Calculated properties

At the r2SCAN level, a molybdic oxide(11-23) slab (R3c) shows a γ_surf of 0.59 J m⁻². At the r²SCAN+rVV10 level, an AgCuPt2(10-14) slab (R-3m) shows a γ_surf of 1.83 J m⁻². According to r2SCAN, MoNb3Na3O12 (R-3) has an E_form of -2.58 eV/atom. At the r2SCAN level, a Ga15MnAs15Se(010) slab (Cm) shows a γ_surf of 0.68 J m⁻². According to r²SCAN+U+rVV10, SnCu6O8 (Fm-3m) has a calculated bandgap of 1.20 eV. At the r2SCAN level, Pt5CoCaSb (P4/mmm) shows a density ρ of 15.29 g/cm3, an energy above the convex hull of competing phases of 141 meV/atom, an energy of cohesion of 5.14 eV/atom and an electronic density of states at the Fermi level N(EF) of 0.35 per eV per atom. According to r2SCAN, an InPd3Fe(010) slab (Cmmm) (slab: large) has a r²SCAN adsorption energy of H of 0.23 eV, a r²SCAN adsorption energy of O of 1.52 eV and a difference in adsorption energies (H minus O) at the r²SCAN level of -1.29 eV. At the r2SCAN level, Hf3Sc2CN4 (I4/mmm) shows a density ρ of 9.87 g/cm3, an energy above the convex hull of competing phases of 12 meV/atom, an energy of cohesion of 7.31 eV/atom and an electronic density of states at the Fermi level N(EF) of 0.18 per eV per atom. At the HSE06 level, cadmium metatantalate (P-31m) shows an E_form of -2.56 eV/atom. According to r²SCAN+U+rVV10, MoCu8Tl23Br48 (P-1) (remark: the magnetic order is undecided) has a maximum local magnetic moment of 2.29 μ_B, a saturation magnetic polarisation Js of 0.01 T and a lowest energy among non-FM spin configurations, referenced to FM of 0.0 meV per magnetic atom. According to r2SCAN, IrSr2NaO6 (P21/c) has a shear modulus μ of 41 GPa and a Young's modulus of elasticity of 107 GPa. At the r2SCAN level, GaPt5Mn2 (Pbam) shows a bulk modulus B0 of 206 GPa. At the HSE06 level, HgMgTe2 (P3m1) shows a calculated bandgap of 1.03 eV. According to r²SCAN, averaged at 300 K, over all directions, gallium(III) chloride (C2/m) has an avg. mh* of 5.17 m_e. According to HSEsol, Zn15Mg7Tl2Te24 (P1) has an E_form of -0.63 eV/atom. According to r2SCAN, Sn15AuCsTe15 (P1) has a bulk modulus B0 of 20 GPa. According to r2SCAN, the (24-3) surface of Mo15N16 (Cm) has a γ_surf of 2.48 J m⁻². According to r2SCAN, Hf9GeTe17 (P3m1) has a total magnetic moment per atom of 0.00 μB per atom. At the r²SCAN+rVV10 level, Re3InAs5Te (Fmm2) shows a cell volume per atom of 17.9 Å^3/atom. According to r2SCAN, Ga2V4C3 (P63/mmc) has a total magnetic moment per atom of 0.00 μB per atom. According to RPBE, a Bi9Lu6PbTe24(001) slab (Cm) has an adsorption energy of CO calculated with the RPBE functional of -0.01 eV. At the r2SCAN level, Pt4Na3Ge4 (I-43m) shows a cell volume per atom of 20.2 Å^3/atom. At the r²SCAN+U+rVV10 level, TlVO3 (Pnma) shows an E_form of -1.94 eV/atom. According to LDA, an Al2TiGe(110) slab (I-4m2) has a γ_surf of 1.50 J m⁻².